Crystal	Symmetry	Case	Theory	Remark	Result
gas-phase dissociative electron attachment e⁻ + SiCpCl → SiCl + Cp⁻	-	-	r2SCAN-D4//ωB97X-D3(BJ)	not checked against measurements	thermochemical threshold energy at 0 K 1.38 eV
BaIrIn4	Pmma	r2SCAN structure, axes b < c < a	PBEsol	-	ballistic conductance per area (across the (001) plane) 0.201 ×10¹⁵ S/m²; ballistic conductance per area (across the (100) plane) 0.249 ×10¹⁵ S/m²; ballistic conductance per area (across the (010) plane) 0.313 ×10¹⁵ S/m²; ballistic conductance per area (across the (110) plane) 0.310 ×10¹⁵ S/m²; ballistic conductance per area (across the (101) plane) 0.239 ×10¹⁵ S/m²; ballistic conductance per area (across the (011) plane) 0.300 ×10¹⁵ S/m²
a 6-atom Pt cluster on TiN(111), with a full layer of NH in the places of the next N	-	lowest form found, unreacted with the surface	PBEsol	the same calculation in r2SCAN+rVV10 missed its lab check; a larger cell may hold a lower, longer shape; the program warned about an electronic state; an idealized termination	binding energy per atom against free atoms (positive if bound) 4.33 eV
octafluorocyclobutane adsorbed on hydroxylated α-Al2O3(0001), with 15.3 bridging OH per nm²	-	adsorbed as the whole molecule, 0.73 per square nanometre	r2SCAN+rVV10	-	shortest hydrogen bond (O-H···F, from the surface's H to the acceptor) 2.20 Å; largest change in C-F bond length on adsorption 0.013 Å